| Compound | System | Method | Remark | Result |
|---|---|---|---|---|
| [Ce(H2O)8]³⁺(aq) + C9H6NO⁻(aq) ⇌ [Ce(C9H6NO)(H2O)6]²⁺(aq) + 2 H2O | ligand, in any protonation state: 8-hydroxyquinolinate | LC-ωPBE-D3(BJ)/SMD//B3LYP-D4 with no outer waters | the same calculation in ωB97M-V/SMD missed its lab check; the method's mean absolute error on like measurements is 10.4 log units | base-10 logarithm of the binding constant K at 25 °C 15.2 |
| reaction [Mn(C2H3N3)(H2O)5]²⁺ + C2H3N3 ⇌ [Mn(C2H3N3)2(H2O)4]²⁺ + H2O in aqueous solution | ligand, in any protonation state: 1,2,4-triazole | LC-ωPBE-D3(BJ)/SMD//B3LYP-D4 with no outer waters | the same calculation in ωB97M-V/SMD missed its lab check; the method's mean absolute error on like measurements is 10.4 log units | base-10 logarithm of the binding constant K at 25 °C 0.7 |
| the aqueous equilibrium [Hg(H2O)6]²⁺ + C10H12N2O8⁴⁻ ⇌ [Hg(C10H12N2O8)(H2O)]²⁻ + 5 H2O | ligand, in any protonation state: ethylenediaminetetraacetate | PBE0-D3(BJ)/SMD//B3LYP-D4 with no outer waters | the same calculation in ωB97M-V/SMD missed its lab check; the method's mean absolute error on like measurements is 10.0 log units | base-10 logarithm of the binding constant K at 25 °C 45.3 |
| the aqueous equilibrium [Cr(SO4)(H2O)5]⁺ + SO4²⁻ ⇌ [Cr(SO4)2(H2O)4]⁻ + H2O | ligand, in any protonation state: sulfate | ωB97M-V/SMD//B3LYP-D4 with 12 explicit outer waters | this method missed its lab check; the method's mean absolute error on like measurements is 2.5 log units; a structure keeps a stray imaginary mode | base-10 logarithm of the binding constant K at 25 °C 4.4; standard molar Gibbs energy of reaction at 25 °C -25.3 kJ mol⁻¹ |